Computed values

| formula | system | theory | remark | result |
|---|---|---|---|---|
| amorphous oxide of In and Zn in the atomic ratio 2:1 | In atom (bonded to 5 O; 3.73 Å from the defect) at an O vacancy holding one H (charge -1; as H on metal; the missing O was bonded to 3 In; nearest metals In at 1.8 Å, In at 2.1 Å, In at 2.7 Å, In at 3.5 Å and In at 3.6 Å) | r2SCAN | such values missed their lab check, which had only other elements; a learned potential made the glass; it may ionize in a larger cell; metals trap two of the electrons, and in HSE06 such forms are almost never as stable as charge +1 | C_Q(¹¹⁵In) -193 MHz; quadrupolar asymmetry parameter η_Q 0.80 |
| amorphous 3:1:1 indium-gallium-zinc oxide | In atom (with a share of the trapped electrons; neighbours O at 2.07, 2.27, 2.30 and 2.46 Å; nearest metal Zn at 2.55 Å; 1.92 Å from the defect) at an O vacancy holding one H (charge -1; as H on metal; the missing O was bonded to 2 In and 2 Zn; nearest metals Zn at 1.7 Å, In at 1.9 Å, Zn at 2.2 Å, In at 2.4 Å and Zn at 3.3 Å) | HSE06 on r2SCAN geometries | such values missed their lab check, which had only other elements; a learned potential made the glass; it may ionize in a larger cell; metals trap two of the electrons, and in HSE06 such forms are almost never as stable as charge +1 | C_Q(¹¹⁵In) -483 MHz; quadrupolar asymmetry parameter η_Q 0.45 |
| amorphous oxide of In and Ga in the atomic ratio 1:2 | In atom (bonded to 6 O; 3.57 Å from the defect) at interstitial H (charge -1; as H on metal; nearest metals Ga at 1.6 Å, In at 1.9 Å, Ga at 2.9 Å, Ga at 3.3 Å and In at 3.6 Å) | r2SCAN | such values missed their lab check, which had only other elements; a learned potential made the glass; usually not the lowest form at this charge | C_Q(¹¹⁵In) -180 MHz; quadrupolar asymmetry parameter η_Q 0.67 |
| amorphous 10:1:1 indium-gallium-zinc oxide | In atom (bonded to 5 O; 3.17 Å from the defect) at interstitial H (charge -1; as H on metal; nearest metals In at 1.8 Å, Zn at 2.2 Å, In at 2.8 Å, In at 3.2 Å and In at 3.2 Å) | LAK on r2SCAN geometries | such values missed their lab check, which had only other elements; a learned potential made the glass; usually not the lowest form at this charge; includes a lasting rearrangement of the glass | C_Q(¹¹⁵In) 239 MHz |
| amorphous In-Ga-Zn oxide (In:Ga:Zn = 3:2:1) | In atom (bonded to 5 O; to 6 O without the defect; 2.39 Å from the defect) at an O vacancy with one H 2.3 Å away (charge -1; as H on metal; the missing O was bonded to 2 In and 2 Ga; the metals nearest to the vacant site are In at 1.8 Å, Ga at 2.2 Å, In at 2.4 Å, Ga at 2.4 Å and In at 2.8 Å) | LAK on r2SCAN geometries | such values missed their lab check, which had only other elements; a learned potential made the glass; metals trap two of the electrons, and in HSE06 such forms are almost never as stable as charge +1 | C_Q(¹¹⁵In) 156 MHz |
| amorphous oxide of In and Ga in the atomic ratio 2:1 | In atom (bonded to 6 O; 2.17 Å from the defect) at an O vacancy (charge +2; the missing O was bonded to 2 In and 2 Ga; nearest metals In at 1.8 Å, Ga at 2.1 Å, In at 2.2 Å, Ga at 2.6 Å and Ga at 3.4 Å) | LAK on r2SCAN geometries | such values missed their lab check, which had only other elements; a learned potential made the glass; includes a lasting rearrangement of the glass | C_Q(¹¹⁵In) 280 MHz |
| amorphous oxide of In and Ga in the atomic ratio 3:1 | In atom (bonded to 5 O; 3.95 Å from the defect) at an O vacancy (charge +2; the missing O was bonded to 3 In; nearest metals In at 2.2 Å, In at 2.3 Å, In at 2.4 Å, Ga at 3.6 Å and Ga at 3.8 Å) | LAK on r2SCAN geometries | such values missed their lab check, which had only other elements; a learned potential made the glass; includes a lasting rearrangement of the glass | C_Q(¹¹⁵In) -266 MHz |
| amorphous oxide of In and Zn in the atomic ratio 1:5 | In atom (bonded to 4 O at 2.05 to 2.11 Å), defect-free, quenched sample 5 | r2SCAN with semicore states | such values missed their lab check, which had only other elements; a learned potential made the glass | C_Q(¹¹⁵In) -227 MHz |
| amorphous oxide of In and Ga in the atomic ratio 1:1 | In atom (bonded to 5 O at 2.10 to 2.30 Å), defect-free, quenched sample 5 | r2SCAN with semicore states | such values missed their lab check, which had only other elements; a learned potential made the glass | C_Q(¹¹⁵In) 182 MHz |
| amorphous oxide of In and Zn in the atomic ratio 5:1 | In atom (bonded to 6 O at 2.14 to 2.46 Å), defect-free, quenched sample 4 | r2SCAN with semicore states | such values missed their lab check, which had only other elements; a learned potential made the glass | C_Q(¹¹⁵In) -80 MHz |
| underdense amorphous InGaZnO4 of density 5.53 g/cm³ | In atom (neighbours O at 2.07, 2.09, 2.14 and 2.27 Å; H at 1.98 Å; nearest metal Zn at 3.17 Å; 1.98 Å from the defect) at an O vacancy with one H 2.6 Å away (charge -1; as H on metal; the missing O was bonded to 2 In and 1 Zn; the metals nearest to the vacant site are In at 1.5 Å, In at 1.9 Å, Zn at 3.3 Å, Zn at 3.4 Å and Zn at 3.5 Å) | LAK on r2SCAN geometries | such values missed their lab check, which had only other elements; a learned potential made the glass; the structure isn't a minimum in HSE06; metals trap two of the electrons, and in HSE06 such forms are almost never as stable as charge +1 | C_Q(¹¹⁵In) -245 MHz; quadrupolar asymmetry parameter η_Q 0.41 |
| amorphous 2:3:1 indium-gallium-zinc oxide | In atom (bonded to 5 O at 2.08 to 2.20 Å), defect-free, quenched sample 4 | r2SCAN with semicore states | such values missed their lab check, which had only other elements; a learned potential made the glass | C_Q(¹¹⁵In) -208 MHz |